Simulation summary

Crystal	System	Functional	Remark	log K at 25 °C	Standard molar Gibbs energy of reaction at 25 °C [kJ mol⁻¹]
displacement of 3 H<sub>2</sub>O from [Zr(OH)<sub>2</sub>(H<sub>2</sub>O)<sub>6</sub>]²⁺(aq) by C<sub>2</sub>H<sub>5</sub>NO<sub>2</sub>(aq) to form [Zr(C<sub>2</sub>H<sub>4</sub>NO<sub>2</sub>)(OH)(H<sub>2</sub>O)<sub>4</sub>]²⁺(aq)	ligand, in any protonation state: acetohydroxamate	ωB97M-V/SMD//B3LYP-D4 with 12 explicit outer waters	not checked against measurements, and ωB97M-V/SMD's mean absolute error on binding constants is 2.5 log units	6.5	-37.0